Computed values

Q: What does PBE0-D3(BJ) on r²SCAN+rVV10 geometries give for one triplet O2 molecule in densified amorphous SiO2 (at one cell's bottleneck, in a ring of 10 Si and 10 O atoms, centred 1.98 Å from the nearest atom of the undisturbed glass, closest contact O to O 2.37 Å) (remark: not checked against measurements; the glass is a bond-switching model; the search can miss sites where the gas takes an electron or reacts)?
A: The percolation barrier for permeation through the glass, measured from the free gas is 1.76 eV and the activation energy for diffusion, from the most stable site to the top of the easiest path through the glass is 1.73 eV.